Simulation summary

When CH3CH2CH2C adsorbed on Ir(100) is calculated with RPBE//rev-vdW-DF2 (remark: the same calculation in rev-vdW-DF2 missed its lab check), the E_f (vs. CH4(g), H2(g)) is 3.04 eV.
We ran DFT-HSE06 on an O vacancy near the interface of HfO2 on GaN(0001) (3.0 Å into the amorphous HfO2 from interface 1, the Ga face, (0001), of GaN against HfO2, at a site bonded to 3 Hf, Fermi level at the VBM of GaN, against O2 molecules) (remark: one site in one model; includes a wider rearrangement of the stack; the defect moves or rebonds away from this site; not checked against measurements) and found that its formation energy of the defect with charge q = +1 is 1.93 eV.
We ran DFT-HSE06 on the Cl_O defect in a-In-Ga-Zn-O with a cation ratio of In:Ga:Zn = 4:2:3 (at an O site with original In–O bond lengths of 2.10, 2.11 and 2.18 Å, E_F at the CBM, referenced to ½Cl2 and ½O2) (remark: a learned potential made the glass; not checked against measurements; one site in one model; may include the glass's own relaxation) and found that its formation energy at charge -1 is 2.69 eV.
When adsorbed SiF2N(CH3)2 on the silicon-terminated (210) surface of HfSi (indexed with b < c < a) is calculated with RPBE//rev-vdW-DF2 (remark: the same calculation in rev-vdW-DF2 missed its lab check), the formation energy relative to CH4(g), NH3(g), SiH4(g), HF(g) and H2(g) is -0.69 eV.